With LAK, we obtain for interstitial F in a stack of monoclinic HfO2(010) between TiN(001) electrodes with 7.5 more O per nm² (2.4 Å inside the electrode from interface 1, 9.4×10¹³ per cm²) (remark: one site in one model; the defect moves or rebonds away from this site) a Bader partial charge of F of -0.88 e.